First-principles data

When PbHf2SiO8 (space group Cmm2, No. 35) is calculated with HSE, the calculated minimum direct band gap is 2.919 eV.
We ran HSE on ordered CdS0.25Se0.5Te0.25 (space group C2/m, No. 12) and found that its calculated energy band gap is 0.00 eV.
When delta-YH2 (space group Fm-3m) is calculated with rMS-RPBEl, the density of states N(E) averaged over approximately EF ± 0.4 eV is 0.220 states/eV per atom.
When ZnAg2GeS2Te2 (space group Fmm2, No. 42) is calculated with r2SCAN+SOC, the formation energy is -0.28 eV per atom.
When RuPt2Al4 (space group R-3m) (-1% uniaxial strain along [0001]) is calculated with r²SCAN, the mean strain normal to the load axis is 0.262 %.
When ordered AlW0.5Mo0.5 (space group Fm-3m, No. 225) is calculated with HSE, the density of states N(E) averaged over approximately EF ± 0.2 eV is 1.010 states/eV per atom and the Fermi-surface average of vF is 4.912 10⁵ m/s.
When VNbB4 (space group Pmmm, No. 47) (1/1 SL) is calculated with LDA, the density of states N(E) averaged over approximately EF ± 0.4 eV is 0.419 states/eV per atom.
We ran GGA-PBEsol on ZrRuRh2B (space group P4/mmm) (remark: without LO-TO splitting) and found that its highest-frequency Γ mode without LO–TO splitting is 620 1/cm.